Calculations on orthorhombic CoRhAs₂ (space group Pmn2₁) with r²SCAN yield a DOS near E_F (about ±0.4 eV) of 0.516 states/eV per atom.